DFT results

## K2Hg3S4 (Pbcn)
HSE06 hybrid DFT results
theoretical smallest direct gap: 2.68 eV
theoretical band-gap energy (incl. SOC): 2.67 eV

## InGa4Sb5 (Cmc21)
HSE06 hybrid DFT results
theoretical smallest direct gap: 0.61 eV
theoretical band-gap energy (incl. SOC): 0.36 eV
volumetric mass density: 5.54 g/cm³
decomposition energy (negative if stable): 17 meV atom⁻¹

## chalcopyrite InGaSb2
HSE06+D3 results
theoretical smallest direct gap: 0.83 eV
theoretical band-gap energy (incl. SOC): 0.58 eV
volumetric mass density: 5.86 g/cm³
decomposition energy (negative if stable): 6 meV atom⁻¹
experiment: Ga0.5In0.5Sb (alloy, F-43m): band gap = 0.34 eV, band gap = 0.43 eV

## Cs2Sn2Te5 (I-42m)
HSE06+D3 results
theoretical smallest direct gap: 1.52 eV
volumetric mass density: 4.64 g/cm³
decomposition energy (negative if stable): 121 meV atom⁻¹

## LiSr2BiTe (P63/mmc)
HSE06 hybrid DFT results
theoretical smallest direct gap: 2.08 eV
theoretical band-gap energy (incl. SOC): 0.92 eV

## TbScBr3 (Pbam)
HSE06 hybrid DFT results
remark: 4f levels left out
theoretical smallest direct gap: 1.20 eV

## Rh4Ti3Te4 (I-42m)
HSE06 hybrid DFT results
theoretical smallest direct gap: 1.64 eV

## ZrMo3Te6I2 (P63/mmc)
HSE06 hybrid DFT results
theoretical smallest direct gap: 0.82 eV

## ScAsO3 (Pnma)
r2SCAN meta-GGA results
theoretical smallest direct gap: 2.76 eV
theoretical band-gap energy (incl. SOC): 2.30 eV

## cadmium orthotellurate (R-3)
HSE06 hybrid DFT results
theoretical smallest direct gap: 2.48 eV
theoretical band-gap energy (incl. SOC): 2.44 eV

## Be4B6O13 (I-43m)
r2SCANh results
theoretical smallest direct gap: 8.33 eV
volumetric mass density: 3.05 g/cm³
decomposition energy (negative if stable): 51 meV atom⁻¹

## scandium aluminate (R3c)
HSE06 hybrid DFT results
theoretical smallest direct gap: 6.84 eV
volumetric mass density: 4.09 g/cm³
decomposition energy (negative if stable): 58 meV atom⁻¹
experiment: ScAlO3 (perovskite, Pnma): density = 4.28 g/cm³

## Ba4La6Si6O25 (Pm)
HSE06 hybrid DFT results
theoretical smallest direct gap: 4.33 eV

## HgIn4Ge4Si5As6 (Cc)
HSE06 hybrid DFT results
theoretical smallest direct gap: 0.94 eV

## Sc9Ti3N13 (R3)
HSE06 hybrid DFT results
theoretical smallest direct gap: 2.07 eV

## BaAs2 (P21/c)
HSE06 hybrid DFT results
theoretical smallest direct gap: 1.03 eV